Calculated properties

| crystal | symmetry | case | method | remark | result |
|---|---|---|---|---|---|
| amorphous mixed oxide of indium, gallium and zinc in the atomic proportions 1:3:2 | - | O atom (bonded to 3 Ga; 3.20 Å from the defect) at interstitial H (charge +1; as a hydroxyl; nearest metals Ga at 2.5 Å, Ga at 2.5 Å, Ga at 3.3 Å, Zn at 3.4 Å and Ga at 3.5 Å) | r2SCAN | not checked against measurements; a learned potential made the glass; without the cell's charged background, about 0.2 eV higher per unit of positive charge; with the core hole its sign may differ | initial-state O 1s core-level binding energy shift relative to the O average in the defect-free film 0.65 eV; initial-state O 1s core-level shift (CLS) from the same atom's binding energy in the pristine structure -0.10 eV |
| cubic ordered AlSb<sub>0.75</sub>As<sub>0.25</sub> | #215 | interstitial C, alloy with an ordered atomic arrangement | G₀W₀@r2SCAN + r2SCAN+rVV10 relaxation energies | a lower state may be missing; spin-orbit coupling matters here, and is left out; a charge may not be stable; not converged with the cell's size; not checked against measurements | acceptor ionization energy (0/−) 1.14 eV; transition level ε(−/2−) measured from the VBM 1.24 eV |
| wurtzite GaN | - | substitutional Zn impurity at the Ga site neighboring a substitutional Sc impurity at the Ga site, charge -1, atom: Sc with 4 N at 2.03 to 2.07 Å, part of the defect | r2SCAN | - | ground-state q<sub>Bader</sub>(Sc) 1.86 e |
| the product complex of the gas-phase protolysis InCp + HCl → InCl + CpH | - | singlet | ωB97X-D3(BJ) | - | H–C distance (bond formed in the reaction) 1.11 Å; MBO(H–C) for the bond formed during the reaction 0.92 |